Simulation summary

L21 CeAu₂In
functional: HSE06
calculated band gap: 0.0 eV